* LiBa$_{2}$Ag$_{3}$Bi$_{4}$ (P4mm, tetragonal): r²SCAN bulk modulus 42 GPa